Computed values

At the r²SCAN level, Ce₂Co₁₂P₇ in P6̄, hexagonal shows a ρλ product along the least favorable axis of 88.1 ×10⁻¹⁶ Ω m² and a degree of spin polarization of the current of 93 %. According to r²SCAN, Y₃CoIn in P1̄, triclinic has a ρλ product along the least favorable axis of 73.8 ×10⁻¹⁶ Ω m². At the r²SCAN level, CuAg3 in C2/m shows a ρλ product along the least favorable axis of 9.51 ×10⁻¹⁶ Ω m². According to r²SCAN, Ag₄Se in I4/m, tetragonal has a ρλ product along the least favorable axis of 55.2 ×10⁻¹⁶ Ω m². At the r²SCAN level, VAu₃Al in P1̄, triclinic shows a ρλ product along the least favorable axis of 39.0 ×10⁻¹⁶ Ω m². At the r²SCAN level, monoclinic BaIrO3 in C2/m shows a ρλ product along the least favorable axis of 452 ×10⁻¹⁶ Ω m². At the r²SCAN level, Ti3Co2Pd2As4 in Pm shows a ρλ product along the least favorable axis of 53.3 ×10⁻¹⁶ Ω m² and a degree of spin polarization of the current of -13 %. According to r²SCAN, Ce₂Pt₄BeSi₃ in P4̄m2, tetragonal has a ρλ product along the least favorable axis of 58.7 ×10⁻¹⁶ Ω m². At the r²SCAN level, CrFeSb₄ in P2/m, monoclinic shows a ρλ product along the least favorable axis of 70.5 ×10⁻¹⁶ Ω m². According to r²SCAN, ScCu₉Ga₂ in R3̄m, rhombohedral has a ρλ product along the least favorable axis of 12.5 ×10⁻¹⁶ Ω m². At the r²SCAN+rVV10 level, AuSn2As3 in Cc shows a ρλ product along the least favorable axis of 255 ×10⁻¹⁶ Ω m². According to r²SCAN, Ca2MgRh2 in P4/mbm has a ρλ product along the least favorable axis of 27.1 ×10⁻¹⁶ Ω m². According to r²SCAN, La2IrZn2 in C2/m has a ρλ product along the least favorable axis of 25.7 ×10⁻¹⁶ Ω m². At the r²SCAN level, CaYSi₄ in Immm, orthorhombic shows a ρλ product along the least favorable axis of 25.7 ×10⁻¹⁶ Ω m². At the r²SCAN level, EuNi₉Si₂ in I4₁/amd, tetragonal shows a ρλ product along the least favorable axis of 16.7 ×10⁻¹⁶ Ω m² and a degree of spin polarization of the current of -25 %. According to r²SCAN, TaNbRuPt in Pmmm, orthorhombic has a ρλ product along the least favorable axis of 6.82 ×10⁻¹⁶ Ω m².